With HSE06, we obtain for a (100) thin film of ZrPd2Zn2 (slab thickness of about 11 Å, indexed in the ordered cell, Pd atoms nearest the surface replaced with Au) a calculated electronic band gap of 0.0 eV. Calculations on a (10-10) thin film of Ca2RhZn3 (~9 Å thick, indexed on the ordered crystal's axes) with PBEsol yield a calculated electronic band gap of 0.0 eV. With HSE06, we obtain for a (110) thin film of MgNbCo2 (ca. 11 Å thick, outermost magnesium exchanged for indium) a calculated electronic band gap of 0.0 eV. With HSE06, we obtain for a (110) thin film of MgSc3In2 (around 8 Å in thickness) a calculated electronic band gap of 0.0 eV. With AM05, we obtain for Mg2RhIn [Cmcm] a calculated electronic band gap of 0.0 eV. With vdW-DF3-opt2, we obtain for the (100) MgTaRh2 surface [I4/mmm] (slab thickness = 8.4 Å) a calculated electronic band gap of 0.0 eV. With HSE06, we obtain for the (110) PdCuZnAl surface [P4mm] (slab thickness = 12.9 Å) a calculated electronic band gap of 0.0 eV. With vdW-DF-cx, we obtain for the (0001) aluminum surface [R-3m] (slab thickness = 14.0 Å) a calculated electronic band gap of 0.0 eV. In the lab, bulk Al (Fm-3m) shows a band gap of 0 eV (a metal, no gap). Calculations on Ba2SrCd6N6 [P-31m] with PBEsol yield a calculated electronic band gap of 0.0 eV. Calculations on the (110) LaGa4Al surface [Cmcm] (slab thickness = 4.3 Å) with r2SCAN+SOC yield a calculated electronic band gap of 0.0 eV. Calculations on Au8Al [C2/m] with HISS yield a calculated electronic band gap of 0.0 eV. Calculations on the (100) surface of VCr7 [I4/mmm] (10.0 Å film) with HSE06 yield a calculated electronic band gap of 0.0 eV. Calculations on the (10-10) Ca3PtAl3Sn2 surface [P-62m] (slab thickness = 18.8 Å) with r2SCAN+SOC yield a calculated electronic band gap of 0.0 eV. Calculations on Ta4CoNiAl6 [P2/m] with PBEsol+DMFT yield a calculated electronic band gap of 0.0 eV. With HSE06, we obtain for the (001) NaCuZrTe3 surface [Pnma] (slab thickness = 5.4 Å) a calculated electronic band gap of 1.2 eV. Calculations on the (110) surface of Sc5Cu4Al [P4/mmm] (9.1 Å film) with HSE06 yield a calculated electronic band gap of 0.0 eV. With HSE06, we obtain for the (110) HfAuCuIn surface [F-43m] (slab thickness = 9.2 Å) a calculated electronic band gap of 0.0 eV. With optB88-vdW, we obtain for the (11-20) surface of Zr3NbN4 [R-3m] (6.4 Å film) a calculated electronic band gap of 0.0 eV. With r2SCAN+D3(BJ), we obtain for an ultrathin sheet of Y2CI2 [P-3m1] (3 layers thick) a calculated electronic band gap of 0.8 eV. Calculations on SrAu5Zn [I-4m2] with r²SCAN yield a calculated electronic band gap of 0.0 eV. Calculations on the (11-20) silver indium selenide surface [R3m] (slab thickness = 4.3 Å) with HSE06 yield a calculated electronic band gap of 2.7 eV. In the lab, bulk AgInSe2 (chalcopyrite, I-42d) shows a band gap of 1.24 eV. With r²SCAN, we obtain for CaNi2Cu4 [I4/mmm] a calculated electronic band gap of 0.0 eV. Calculations on W4Mn5Cr3Ge2Si2 [Fmm2] with HSEsol yield a calculated electronic band gap of 0.0 eV. Calculations on the (010) BaAgF6 surface [C2/m] (slab thickness = 11.5 Å) with HSE06 yield a calculated electronic band gap of 0.0 eV. With HSE06, we obtain for PtSn2V2Se10 [Cm] a calculated electronic band gap of 0.0 eV. With PBEsol, we obtain for NaLiZnTe2 [P3m1] a calculated electronic band gap of 0.9 eV. With HSE06, we obtain for the (100) LaAu2GaSn surface [P4/nmm] (slab thickness = 4.5 Å) a calculated electronic band gap of 0.0 eV. With r2SCAN+rVV10, we obtain for Mg2ZnSn5O8 [Pmm2] a calculated electronic band gap of 1.2 eV. Calculations on the (110) Rb2PdF3Br surface [Amm2] (slab thickness = 7.2 Å) with HSE06 (remark: doubtful: the cells may differ in a second way, such as a distortion that only some of them made, so their differences needn't come from the stated change) yield a calculated electronic band gap of 3.7 eV. With HSEsol, we obtain for the (010) ordered Zr0.5Ti0.5Si2 surface [P-1] (slab thickness = 15.1 Å) a calculated electronic band gap of 0.0 eV. With HSE06, we obtain for a (100) thin film of FeIr2Pt (ca. 8 Å thick, outermost iron exchanged for manganese) a calculated electronic band gap of 0.0 eV. Calculations on Cu4C4N4SeS3 [R3m] with HISS+SOC yield a calculated electronic band gap of 3.9 eV.